Simulation summary

PBEsol run on TaNb2N3 in Amm2, +0.75% uniaxial strain along [100] finished: density of states within about 0.2 eV of the Fermi level = 0.082 states/eV per atom, energy relative to the unstrained cell = 1.334 meV/atom, uniaxial stress, positive in tension = 5.685 GPa
PBE run on tetragonal niobium dioxide in P42/mnm, lattice fixed to that of VO2 finished: density of states within about 0.2 eV of the Fermi level = 0.496 states/eV per atom